Relaxed structures from a DFT study of interstitial O near the interface of SiO2 on the polar faces of 4H-SiC

They can include metastable forms and reference structures, such as a clean host or a free molecule. Learned potentials proposed many of the starting structures, and made any amorphous part.

A periodic cell (C91H8O64Si120, charge -2), relaxed in r2SCAN:
283
Lattice="11.0972 0 0 -0.4268 11.089 0 -0.8096 0.6209 25.9901" pbc="T T T"
Si 0.578 3.646 0.434
C 1.91 2.336 0.511
C 4.038 4.636 0.538
C 4.921 1.616 0.634
C 9.922 3.01 0.602
C 10.836 0.094 0.729
C 7.905 1.003 0.741
C 6.147 6.851 0.72
C 3.121 7.565 0.676
C 8.261 9.016 0.7
C 2.3 10.533 0.727
C 7.016 3.884 0.796
C 9.212 6.03 0.796
C 0.188 8.226 0.822
C 5.273 9.791 0.774
Si 3.592 2.889 1.208
Si 1.453 0.672 1.326
Si 5.73 5.122 1.33
Si 7.867 7.302 1.35
Si 7.004 10.302 1.279
Si 9.612 1.367 1.437
Si 6.571 2.17 1.366
Si 8.748 4.295 1.361
Si 2.761 5.816 1.367
Si 4.853 8.067 1.356
Si 1.885 8.806 1.364
Si 9.979 9.476 1.379
Si 4.008 11.034 1.357
Si -0.219 6.536 1.542
C 0.987 5.05 1.554
O 0.506 2.946 2.759
C 0.815 4.322 2.977
C 3.589 2.937 3.142
C 1.487 0.617 3.217
C 6.594 2.178 3.246
C 8.789 4.38 3.244
C 5.753 5.135 3.22
C 2.9 5.985 3.25
C 7.883 7.343 3.236
C 4.911 8.125 3.231
C 1.925 8.83 3.247
C 7.022 10.324 3.188
C 4.032 11.069 3.237
C 9.553 1.379 3.281
C 9.988 9.572 3.254
C -0.247 6.747 3.369
Si 3.162 1.209 3.836
Si 5.304 3.41 3.839
Si 6.603 8.6 3.844
Si 6.17 0.45 3.861
Si 0.176 1.748 3.856
Si 8.321 2.658 3.878
Si 2.467 4.288 3.858
Si 10.442 5.031 3.905
Si 7.466 5.612 3.852
Si 4.544 6.419 3.893
Si 1.528 7.135 3.906
Si 9.558 7.897 3.921
Si 3.623 9.342 3.873
Si 0.623 10.024 3.874
Si 8.707 10.773 3.881
C 0.211 1.919 5.727
C 5.322 3.398 5.745
C 2.366 4.153 5.742
C 7.464 5.611 5.75
C 6.604 8.586 5.748
C 6.179 0.435 5.755
C 3.188 1.19 5.75
C 8.313 2.652 5.763
C 10.462 4.88 5.768
C 4.495 6.374 5.779
C 1.512 7.098 5.789
C 9.581 7.845 5.801
C 3.621 9.321 5.771
C 0.629 10.041 5.772
C 8.729 10.779 5.769
Si 0.657 3.647 6.347
Si 1.483 0.688 6.391
Si 9.597 1.414 6.375
Si 6.599 2.158 6.374
Si 3.624 2.912 6.392
Si 8.747 4.381 6.373
Si 5.752 5.128 6.381
Si 2.792 5.87 6.407
Si -0.207 6.614 6.39
Si 7.872 7.349 6.383
Si 4.907 8.096 6.4
Si 1.919 8.827 6.407
Si 10.017 9.568 6.413
Si 7.027 10.3 6.399
Si 4.045 11.049 6.39
C 0.656 3.654 8.248
C 1.49 0.704 8.29
C 9.593 1.426 8.257
C 6.595 2.156 8.265
C 3.626 2.916 8.293
C 8.747 4.386 8.254
C 5.747 5.135 8.266
C 2.775 5.874 8.305
C -0.202 6.613 8.266
C 7.87 7.36 8.26
C 4.899 8.098 8.295
C 1.92 8.834 8.298
C 10.022 9.568 8.298
C 7.027 10.312 8.299
C 4.048 11.051 8.291
Si 9.174 6.141 8.841
Si 7.89 0.953 8.921
Si 4.892 1.681 8.943
Si 1.924 2.43 8.924
Si 10.053 3.14 8.855
Si 7.013 3.883 8.852
Si 4.049 4.636 8.925
Si 1.064 5.375 8.918
Si 6.177 6.859 8.906
Si 3.198 7.601 8.938
Si 0.211 8.334 8.914
Si 8.309 9.076 8.914
Si 5.321 9.819 8.935
Si 2.344 10.562 8.924
Si -0.651 11.299 8.906
C 10.064 3.13 10.724
C 7.002 3.879 10.708
C 9.173 6.147 10.695
C 7.893 0.955 10.841
C 1.919 2.443 10.837
C 4.05 4.641 10.838
C 1.063 5.374 10.835
C 6.178 6.861 10.808
C 3.204 7.602 10.845
C 0.207 8.331 10.806
C 8.306 9.079 10.811
C 5.321 9.819 10.845
C 2.336 10.558 10.818
C -0.655 11.308 10.808
C 4.895 1.681 10.874
Si 8.746 4.384 11.129
Si 1.485 0.708 11.421
Si 5.785 5.118 11.408
Si -0.249 6.594 11.412
Si 7.899 7.329 11.406
Si 1.908 8.832 11.434
Si 10.025 9.574 11.408
Si 9.603 1.459 11.464
Si 6.617 2.196 11.463
Si 3.615 2.926 11.506
Si 0.615 3.651 11.469
Si 2.776 5.873 11.466
Si 4.912 8.092 11.48
Si 7.034 10.311 11.453
Si 4.029 11.031 11.489
C 8.753 4.359 12.858
C 1.488 0.697 13.287
C 5.828 5.099 13.293
C -0.272 6.556 13.316
C 7.913 7.294 13.306
C 1.889 8.816 13.317
C 10.027 9.585 13.284
C 7.035 10.298 13.348
C 6.632 2.194 13.407
C 0.579 3.645 13.432
C 2.796 5.878 13.38
C 4.933 8.074 13.431
C 4.03 11.001 13.416
C 9.599 1.474 13.451
C 3.595 2.938 13.477
Si 7.647 5.462 13.827
Si 8.368 2.895 13.916
Si 10.213 4.817 13.884
Si 4.567 6.316 13.94
Si 1.43 7.09 13.913
Si 9.61 7.838 13.853
Si 0.628 10.065 13.9
Si 8.743 10.802 13.948
Si 6.18 0.443 13.971
Si 3.174 1.167 13.974
Si 0.238 1.894 14.008
Si 5.358 3.43 13.97
Si 2.264 4.21 14.05
Si 6.676 8.545 13.983
Si 3.57 9.237 14.043
C 8.733 4.427 15.182
H 1.269 7.158 15.361
O 9.557 7.967 15.494
O 6.055 0.417 15.592
O 2.968 1.04 15.616
O 5.513 3.631 15.615
O 4.794 6.178 15.58
O 7.002 8.582 15.625
O 0.683 10.222 15.554
O 8.747 10.539 15.589
O 0.44 1.673 15.681
O 2.035 4.474 15.68
O 3.343 8.963 15.673
Si 8.505 9.023 16.143
Si 1.542 0.555 16.237
H 8.713 4.469 16.268
Si 5.203 4.925 16.532
Si 6.23 0.73 17.144
H 10.407 1.728 17.073
Si 2.426 5.137 17.106
O 2.452 6.753 17.113
Si 3.093 8.247 17.116
O 7.451 1.771 17.309
O 3.908 4.59 17.447
O 6.3 5.282 17.667
O 8.775 8.955 17.716
O 4.897 1.435 17.755
O 4.555 8.166 17.796
O 1.222 11.493 17.846
O 10.023 1.505 17.935
O 6.097 10.394 17.875
O 2.107 9.098 18.084
O 1.521 4.582 18.328
Si 8.614 2.116 18.374
O 8.724 3.737 18.526
Si 5.595 9.053 18.638
O 8.962 6.454 18.68
Si 8.409 7.963 18.932
O 6.797 8.051 19.049
Si 1.486 10.314 18.953
Si 4.584 2.2 19.15
O 3.025 2.595 19.272
Si 5.907 5.025 19.258
O 5.524 3.465 19.416
Si 8.721 5.051 19.474
Si 1.909 3.692 19.639
H 4.858 5.913 19.748
O 0.091 9.976 19.694
O 8.17 1.381 19.751
O 4.864 9.54 19.981
O 0.554 2.956 20.138
O 7.254 5.218 20.141
O 2.519 10.668 20.172
O 4.99 1.148 20.299
O 9.073 8.533 20.277
O 9.837 4.834 20.615
Si 4.07 10.75 20.676
Si -0.99 9.633 20.849
O 2.449 4.636 20.87
Si -0.488 3.548 21.241
Si 8.677 1.113 21.259
O 9.256 10.928 21.316
O 9.545 2.426 21.66
O 1.015 6.64 21.767
O -0.253 8.948 22.122
O 7.354 0.897 22.183
Si 1.653 5.202 22.179
O 4.519 10.639 22.224
O 0.441 4.127 22.445
Si 0.126 7.53 22.793
O 9.873 6.679 23.136
Si 5.624 11.511 23.056
O 2.52 5.485 23.509
O 5.226 1.602 23.747
O 8.462 4.383 23.956
O 1.037 7.736 24.128
O 9.546 1.964 24.243
O 4.025 3.671 24.243
O 2.701 1.436 24.3
Si 9.432 5.679 24.334
O 5.057 5.955 24.33
O 3.858 8.109 24.309
O 6.635 8.215 24.3
O 2.219 9.965 24.29
O 8.699 10.318 24.324
O 6.15 10.63 24.285
O -0.035 11.329 24.291
Si 3.646 5.16 24.646
Si 4.088 2.163 24.741
Si 2.344 8.442 24.815
Si 7.294 9.643 24.847
Si 8.539 3.055 24.937
Si 5.275 7.482 24.855
Si 1.468 11.251 24.879
Si 9.579 11.617 24.864
O -0.301 5.047 24.952
O 7.236 2.078 25.302
O 8.644 6.697 25.341
H 1.324 2.717 25.453
H 6.225 4.508 25.692
H -0.644 8.797 25.718
H 4.429 10.419 25.671

A periodic cell (C91H8O64Si120, charge -2), relaxed in r2SCAN:
283
Lattice="11.0972 0 0 -0.4268 11.089 0 -0.8096 0.6209 25.9901" pbc="T T T"
C 4.15 4.67 0.372
C 4.935 1.641 0.637
C 1.847 2.266 0.619
C 0.888 5.351 0.592
C 3.161 7.609 0.638
C 7.96 1.045 0.749
C 6.161 6.869 0.685
C 8.272 9.031 0.71
C 10.836 0.106 0.772
C 10.026 3.065 0.773
C 7.045 3.891 0.788
C 9.149 6.077 0.818
C 0.175 8.307 0.81
C 5.303 9.812 0.792
C 2.324 10.538 0.763
Si 3.542 2.961 1.222
Si 2.729 5.75 1.176
Si 6.584 2.178 1.348
Si 0.718 3.608 1.344
Si 5.735 5.127 1.266
Si 4.861 8.075 1.327
Si 1.904 8.8 1.349
Si 7.029 10.329 1.276
Si 1.458 0.639 1.369
Si 8.753 4.311 1.392
Si -0.242 6.593 1.404
Si 7.838 7.325 1.355
Si 9.977 9.505 1.383
Si 4.035 11.056 1.357
Si 9.642 1.389 1.49
O 2.43 4.156 1.91
C 6.618 2.146 3.246
C 5.715 5.108 3.195
C 2.779 5.981 3.243
C 7.873 7.321 3.243
C 4.9 8.079 3.224
C 1.899 8.828 3.246
C 7.041 10.313 3.202
C 4.046 11.014 3.249
C 1.475 0.675 3.266
C 9.607 1.383 3.334
C 3.702 2.795 3.256
C 0.559 3.593 3.292
C 8.729 4.361 3.272
C -0.216 6.572 3.28
C 10 9.522 3.269
Si 2.369 4.135 3.687
Si 7.425 5.589 3.844
Si 4.455 6.364 3.846
Si 6.596 8.578 3.835
Si 6.174 0.43 3.859
Si 3.207 1.154 3.88
Si 0.211 1.905 3.919
Si 8.311 2.631 3.885
Si 5.324 3.366 3.855
Si 10.445 4.838 3.889
Si 1.5 7.103 3.878
Si 9.587 7.798 3.88
Si 3.614 9.298 3.86
Si 0.622 10.043 3.876
Si 8.729 10.755 3.894
C 2.35 4.125 5.734
C 6.595 8.57 5.749
C 6.173 0.419 5.767
C 3.185 1.156 5.793
C 0.207 1.894 5.81
C 8.306 2.632 5.781
C 5.33 3.385 5.771
C 10.445 4.858 5.785
C 7.446 5.597 5.754
C 4.474 6.347 5.762
C 1.482 7.086 5.782
C 9.586 7.809 5.778
C 3.612 9.299 5.773
C 0.622 10.032 5.787
C 8.727 10.758 5.788
Si 1.484 0.668 6.411
Si 9.589 1.399 6.387
Si 6.592 2.142 6.382
Si 3.608 2.901 6.371
Si 0.661 3.636 6.365
Si 8.736 4.365 6.371
Si 5.738 5.112 6.372
Si 2.763 5.833 6.366
Si -0.216 6.581 6.38
Si 7.867 7.328 6.361
Si 4.89 8.066 6.379
Si 1.908 8.8 6.396
Si 10.014 9.533 6.396
Si 7.019 10.281 6.396
Si 4.039 11.022 6.397
C 1.482 0.672 8.314
C 9.582 1.394 8.274
C 6.589 2.128 8.279
C 3.62 2.887 8.299
C 0.647 3.631 8.271
C 8.734 4.36 8.266
C 5.734 5.114 8.268
C 2.764 5.847 8.294
C -0.212 6.585 8.269
C 7.866 7.335 8.252
C 4.893 8.07 8.288
C 1.912 8.804 8.3
C 10.015 9.538 8.296
C 7.02 10.283 8.303
C 4.042 11.021 8.308
Si 6.998 3.86 8.85
Si 9.165 6.116 8.838
Si 7.88 0.921 8.924
Si 4.887 1.656 8.943
Si 1.915 2.407 8.927
Si 10.046 3.111 8.856
Si 4.036 4.611 8.921
Si 1.059 5.348 8.913
Si 6.168 6.834 8.899
Si 3.192 7.568 8.922
Si 0.202 8.304 8.91
Si 8.301 9.048 8.91
Si 5.315 9.787 8.933
Si 2.337 10.528 8.927
Si -0.66 11.27 8.917
C 10.054 3.098 10.729
C 6.989 3.85 10.71
C 9.164 6.122 10.696
C 7.883 0.925 10.846
C 1.912 2.413 10.848
C 4.042 4.613 10.843
C 1.055 5.347 10.838
C 6.171 6.833 10.807
C 3.197 7.572 10.841
C 0.197 8.3 10.812
C 8.3 9.048 10.817
C 5.315 9.788 10.848
C 2.332 10.528 10.825
C -0.664 11.277 10.82
C 4.886 1.653 10.887
Si 8.736 4.357 11.119
Si 1.477 0.68 11.424
Si 5.774 5.095 11.404
Si -0.254 6.565 11.41
Si 7.886 7.303 11.404
Si 1.901 8.803 11.433
Si 10.018 9.546 11.413
Si 9.592 1.429 11.465
Si 6.61 2.166 11.464
Si 3.606 2.904 11.509
Si 0.608 3.625 11.466
Si 2.768 5.847 11.465
Si 4.905 8.063 11.477
Si 7.025 10.282 11.456
Si 4.027 11.002 11.492
C 8.743 4.342 12.848
C 1.48 0.68 13.289
C 5.819 5.083 13.294
C -0.282 6.537 13.321
C 7.904 7.275 13.309
C 1.882 8.8 13.316
C 10.02 9.562 13.29
C 6.624 2.179 13.408
C 0.569 3.629 13.431
C 2.787 5.862 13.38
C 4.922 8.058 13.43
C 7.025 10.282 13.352
C 4.024 10.983 13.423
C 9.588 1.456 13.456
C 3.587 2.923 13.483
Si 7.64 5.441 13.82
Si 8.36 2.882 13.904
Si 10.2 4.796 13.872
Si 4.557 6.301 13.942
Si 1.425 7.075 13.915
Si 9.6 7.818 13.87
Si 0.622 10.048 13.907
Si 6.173 0.43 13.983
Si 3.168 1.15 13.981
Si 0.23 1.878 14.013
Si 5.351 3.415 13.982
Si 6.665 8.53 13.985
Si 3.56 9.22 14.05
Si 8.733 10.781 13.952
Si 2.252 4.197 14.055
C 8.723 4.411 15.174
H 1.265 7.15 15.363
O 9.541 7.95 15.506
O 6.059 0.432 15.604
O 2.964 1.03 15.617
O 5.51 3.625 15.62
O 4.79 6.166 15.578
O 6.99 8.568 15.623
O 0.675 10.216 15.559
O 8.737 10.524 15.589
O 0.436 1.665 15.68
O 2.002 4.482 15.676
O 3.329 8.948 15.673
Si 1.538 0.549 16.244
Si 8.489 9.012 16.154
H 8.702 4.452 16.26
Si 5.186 4.915 16.543
H 10.396 1.752 17.095
Si 2.399 5.133 17.112
O 2.444 6.75 17.119
Si 3.085 8.246 17.129
Si 6.221 0.75 17.163
O 7.444 1.791 17.329
O 3.88 4.574 17.435
O 6.277 5.282 17.674
O 8.755 8.962 17.722
O 4.881 1.453 17.762
O 4.552 8.174 17.793
O 1.234 11.505 17.846
O 6.084 10.408 17.885
O 10.01 1.527 17.954
O 2.103 9.107 18.087
O 1.487 4.57 18.321
Si 8.606 2.156 18.396
O 8.73 3.779 18.521
O 8.95 6.483 18.712
Si 5.578 9.067 18.651
Si 8.393 7.99 18.959
Si 1.482 10.325 18.963
O 6.78 8.067 19.062
Si 4.552 2.211 19.163
O 2.993 2.609 19.287
Si 5.889 5.033 19.271
O 5.495 3.476 19.422
Si 8.713 5.075 19.499
O 0.061 10.011 19.648
Si 1.875 3.71 19.659
H 4.839 5.927 19.747
O 8.158 1.457 19.782
O 4.834 9.549 19.983
O 7.236 5.224 20.148
O 0.526 2.991 20.194
O 2.502 10.669 20.193
O 4.963 1.156 20.304
O 9.049 8.591 20.288
O 9.816 4.866 20.648
Si 4.058 10.759 20.702
Si -0.999 9.694 20.834
O 2.419 4.685 20.852
Si 8.668 1.169 21.29
Si -0.502 3.601 21.311
O 9.259 10.995 21.297
O 9.526 2.479 21.722
O 0.993 6.69 21.763
O -0.22 9.037 22.08
O 7.349 0.925 22.201
Si 1.66 5.268 22.182
O 4.544 10.65 22.235
O 0.437 4.207 22.497
Si 0.148 7.632 22.784
O 9.854 6.847 23.145
Si 5.627 11.536 23.091
O 2.603 5.544 23.447
O 5.215 1.596 23.792
O 8.766 4.462 24.064
O 1.116 7.902 24.05
O 4.128 3.702 24.162
O 5.166 6.015 24.205
O 6.658 8.3 24.249
O 2.655 1.555 24.345
O 9.73 2.04 24.313
O 3.912 8.153 24.272
O 2.354 10.089 24.32
O 8.711 10.389 24.333
O 6.172 10.696 24.335
O -0.001 11.272 24.338
Si 9.473 5.913 24.423
Si 3.766 5.2 24.554
Si 4.084 2.224 24.758
Si 5.328 7.519 24.804
Si 2.42 8.54 24.796
Si 7.318 9.691 24.854
Si 1.507 11.315 24.915
Si 9.63 11.646 24.905
Si 8.774 3.142 25.059
O -0.193 5.771 25.165
O 7.424 2.145 25.33
O 8.434 6.759 25.343
H 0.922 2.778 25.528
H 6.268 4.493 25.683
H -0.645 8.889 25.704
H 4.459 10.448 25.69

A periodic cell (C91H8O64Si120, charge +2), relaxed in r2SCAN:
283
Lattice="11.0972 0 0 -0.4268 11.089 0 -0.8096 0.6209 25.9901" pbc="T T T"
Si 1.062 4.025 0.34
C 2.044 2.466 0.492
C 4.071 4.71 0.511
C 4.972 1.653 0.634
C 3.218 7.705 0.644
C 6.21 6.886 0.694
C 8.307 9.041 0.695
C 2.323 10.634 0.728
C 10.85 0.154 0.757
C 7.926 0.997 0.792
C 7.036 3.894 0.776
C 9.317 6.027 0.782
C 0.23 8.32 0.791
C 5.312 9.841 0.775
O 1.297 5.662 0.861
C 9.947 2.971 0.98
Si 3.711 2.936 1.207
Si 1.456 0.758 1.327
Si 5.77 5.173 1.31
Si 2.939 6.017 1.289
Si 7.913 7.336 1.348
Si 4.929 8.13 1.342
Si 7.029 10.305 1.291
Si 6.6 2.174 1.379
Si 8.691 4.353 1.445
Si 1.928 8.896 1.35
Si 10.003 9.528 1.376
Si 4.046 11.075 1.357
Si -0.157 6.659 1.456
Si 9.561 1.272 1.576
C 0.014 3.525 1.686
C 3.6 2.927 3.119
C 0.457 3.565 3.083
C 1.456 0.736 3.216
C 6.573 2.172 3.249
C 5.727 5.139 3.199
C 2.785 5.895 3.154
C 7.893 7.332 3.229
C 4.889 8.093 3.221
C 1.911 8.849 3.227
C 7.023 10.313 3.202
C 4.028 11.063 3.231
C 8.693 4.385 3.285
C -0.194 6.583 3.276
C 10.005 9.541 3.252
C 9.554 1.363 3.38
Si 2.306 4.153 3.742
Si 3.176 1.206 3.849
Si 6.161 0.441 3.878
Si 0.146 1.871 3.938
Si 8.266 2.64 3.925
Si 5.294 3.416 3.854
Si 10.373 4.889 3.905
Si 7.418 5.627 3.887
Si 4.474 6.372 3.869
Si 1.514 7.121 3.876
Si 9.588 7.83 3.899
Si 6.596 8.584 3.856
Si 3.616 9.336 3.877
Si 0.619 10.067 3.875
Si 8.703 10.733 3.939
C 3.176 1.192 5.744
C 5.297 3.403 5.741
C 2.304 4.137 5.667
C 4.454 6.361 5.745
C 1.492 7.101 5.748
C 6.59 8.576 5.744
C 6.165 0.431 5.759
C 0.187 1.915 5.789
C 8.283 2.648 5.784
C 10.439 4.862 5.755
C 7.434 5.615 5.76
C 9.588 7.821 5.768
C 3.609 9.322 5.761
C 0.62 10.058 5.763
C 8.716 10.758 5.8
Si 1.479 0.689 6.414
Si 9.564 1.405 6.41
Si 6.569 2.153 6.398
Si 3.593 2.911 6.377
Si 0.629 3.64 6.387
Si 8.714 4.374 6.393
Si 5.723 5.127 6.389
Si 2.752 5.857 6.379
Si -0.214 6.6 6.386
Si 7.864 7.345 6.387
Si 4.884 8.086 6.396
Si 1.908 8.827 6.403
Si 10.012 9.547 6.419
Si 7.006 10.289 6.423
Si 4.032 11.045 6.404
C -0.213 6.595 8.249
C 7.863 7.35 8.249
C 1.475 0.688 8.292
C 9.573 1.406 8.267
C 6.575 2.144 8.267
C 3.602 2.907 8.272
C 0.64 3.644 8.253
C 8.732 4.375 8.254
C 5.725 5.127 8.255
C 2.754 5.851 8.27
C 4.885 8.082 8.275
C 1.904 8.815 8.281
C 10.013 9.549 8.29
C 7.01 10.295 8.3
C 4.029 11.04 8.289
Si 9.162 6.131 8.847
Si 7.869 0.934 8.938
Si 1.906 2.418 8.937
Si 10.037 3.121 8.868
Si 6.99 3.874 8.858
Si 4.029 4.623 8.93
Si 1.051 5.36 8.925
Si 6.164 6.848 8.91
Si 3.186 7.58 8.927
Si 0.198 8.316 8.92
Si 8.296 9.063 8.926
Si 5.304 9.802 8.944
Si 2.329 10.541 8.932
Si -0.665 11.281 8.927
Si 4.875 1.671 8.951
C 10.053 3.109 10.721
C 6.987 3.863 10.7
C 9.164 6.133 10.688
C 7.878 0.937 10.838
C 1.907 2.424 10.836
C 4.037 4.623 10.83
C 1.052 5.356 10.826
C 6.168 6.845 10.798
C 3.193 7.58 10.827
C 0.195 8.308 10.802
C 8.298 9.059 10.81
C 5.309 9.8 10.838
C 2.326 10.539 10.812
C -0.667 11.289 10.811
C 4.878 1.667 10.873
Si 8.734 4.369 11.126
Si 1.473 0.69 11.43
Si 5.772 5.107 11.41
Si -0.255 6.574 11.42
Si 7.883 7.313 11.413
Si 1.898 8.812 11.439
Si 10.015 9.557 11.42
Si 9.588 1.44 11.477
Si 6.605 2.178 11.472
Si 3.601 2.915 11.518
Si 0.605 3.636 11.477
Si 2.765 5.858 11.473
Si 4.902 8.074 11.484
Si 7.022 10.293 11.463
Si 4.021 11.014 11.497
C 8.742 4.35 12.847
C 1.48 0.69 13.282
C 5.818 5.091 13.284
C -0.281 6.546 13.316
C 7.905 7.282 13.304
C 1.883 8.808 13.31
C 10.021 9.57 13.284
C 7.026 10.29 13.344
C 9.588 1.464 13.449
C 6.622 2.186 13.4
C 0.569 3.638 13.425
C 2.787 5.871 13.373
C 4.923 8.067 13.42
C 4.022 10.993 13.413
C 3.586 2.932 13.474
Si 7.639 5.45 13.822
Si 8.358 2.89 13.907
Si 10.199 4.805 13.876
Si 4.559 6.311 13.943
Si 1.425 7.084 13.919
Si 9.601 7.827 13.872
Si 0.623 10.057 13.908
Si 6.172 0.435 13.98
Si 3.167 1.159 13.984
Si 0.231 1.885 14.016
Si 5.351 3.423 13.982
Si 6.667 8.538 13.989
Si 8.733 10.789 13.955
Si 2.253 4.206 14.058
Si 3.563 9.228 14.053
C 8.721 4.42 15.171
H 1.265 7.158 15.366
O 9.546 7.958 15.501
O 6.061 0.418 15.594
O 2.965 1.038 15.615
O 5.519 3.634 15.612
O 4.803 6.176 15.571
O 6.996 8.575 15.62
O 0.68 10.222 15.553
O 8.74 10.531 15.587
O 0.44 1.669 15.675
O 2.011 4.487 15.673
O 3.346 8.952 15.67
Si 1.541 0.553 16.247
Si 8.495 9.019 16.158
H 8.7 4.461 16.257
Si 5.202 4.926 16.54
H 10.426 1.744 17.103
Si 2.418 5.143 17.107
O 2.456 6.757 17.105
Si 3.103 8.249 17.13
Si 6.243 0.727 17.154
O 7.467 1.768 17.306
O 3.898 4.582 17.43
O 6.298 5.294 17.665
O 8.772 8.962 17.726
O 4.91 1.43 17.763
O 4.561 8.176 17.813
O 1.226 11.504 17.85
O 6.113 10.39 17.88
O 10.035 1.51 17.958
O 2.116 9.11 18.084
O 1.517 4.58 18.329
Si 8.624 2.136 18.371
O 8.739 3.758 18.505
O 8.98 6.466 18.691
Si 5.608 9.057 18.657
Si 8.417 7.969 18.947
Si 1.504 10.326 18.955
O 6.806 8.053 19.073
Si 4.599 2.209 19.15
O 3.035 2.591 19.274
Si 5.913 5.04 19.26
O 5.53 3.479 19.41
Si 8.727 5.06 19.467
Si 1.92 3.685 19.628
O 0.11 9.988 19.698
O 8.18 1.437 19.77
H 4.863 5.926 19.751
O 4.894 9.557 20.011
O 7.263 5.225 20.142
O 0.571 2.956 20.16
O 2.535 10.681 20.179
O 5.01 1.171 20.317
O 9.092 8.539 20.293
O 9.828 4.828 20.63
Si 4.085 10.772 20.674
Si -0.98 9.656 20.834
O 2.467 4.642 20.862
Si -0.478 3.554 21.243
Si 8.704 1.138 21.256
O 9.27 10.947 21.321
O 9.576 2.43 21.729
O 1.06 6.68 21.77
Si 1.667 5.218 22.143
O -0.24 8.995 22.138
O 7.398 0.909 22.216
O 4.519 10.687 22.248
O 0.445 4.172 22.451
Si 0.171 7.583 22.766
Si 5.653 11.535 23.042
O 9.918 6.713 23.14
O 2.524 5.491 23.512
O 5.32 1.638 23.813
O 8.418 4.431 24.146
O 1.088 7.797 24.125
O 2.73 1.532 24.312
O 4.123 3.725 24.275
Si 9.411 5.735 24.295
O 5.114 6.011 24.303
O 3.921 8.17 24.288
O 6.714 8.255 24.288
O 2.285 10.054 24.293
O 8.719 10.43 24.337
O 6.156 10.663 24.312
O 0 11.364 24.322
O 9.742 2.124 24.357
Si 3.705 5.216 24.578
Si 4.149 2.208 24.728
Si 5.34 7.539 24.808
Si 2.407 8.522 24.758
Si 7.33 9.704 24.824
Si 10.049 0.607 24.873
O -0.362 4.98 24.908
Si 1.511 11.329 24.861
Si 8.711 3.127 25.095
O 8.694 6.758 25.343
O 7.438 2.108 25.414
H 1.417 2.814 25.431
H 6.257 4.515 25.672
H -0.617 8.887 25.686
H 4.48 10.458 25.671
